Computed values

Compound & Symmetry & System & Functional & Remark & Result \\
\hline
tetragonal Sc$_4$ZrAg$_3$ & P4/mmm, #123 & Pt-for-Ag substitution (14-fold site), 1 out of 12 & SOGGA11 & - & DOS within ~0.4 eV of E$_F$ 1.020 states/eV per atom \\
cubic BaFeO$_3$ & Pm$\bar{3}$m, #221 & Zr-for-Ba substitution, 1 out of 8 & PBEsol+DMFT & - & maximum dynamically screened moment of a d shell in the paramagnetic state 3.960 Bohr magnetons; largest instantaneous d-shell magnetic moment 4.091 Bohr magnetons \\
Ti5Se4 & I4/m & - & r2SCAN & - & length of lattice vector a 9.689 angstrom; c-axis lattice parameter 3.496 angstrom; density ρ 5.620 g/cm3; average nearest-neighbor distance 2.603 angstrom; mean separation ⟨d⟩ between selenium and its 6 closest neighbors 2.619 angstrom \\
tetragonal MgNiAu$_6$ & P4/mmm, #123 & Cu-for-Ni substitution, 1 out of 4 & PBEsol & - & ΔE$_{sub}$ -0.39 eV \\
hexagonal tantalum diboride & - & Se-for-B substitution, 1 out of 16 & r2SCAN & - & DOS within ~0.4 eV of E$_F$ 0.342 states/eV per atom \\
LaTaGe & P4/nmm & Ga substituting for Ge, 1 in 8 & PBEsol & - & DOS within ~0.4 eV of E$_F$ 0.792 states/eV per atom \\
Hf2Zr4PtAu3Ni2Al6 & Cm & - & SevenNet-l3i5 (machine-learned potential) & - & bulk modulus 130 GPa \\
tetragonal RuAl$_2$ & I4/mmm, #139 & Re-for-Al substitution, 1 out of 18 & HSE06 & doubtful: it includes the strain energy of another functional's geometry & ΔE$_{sub}$ 2.68 eV \\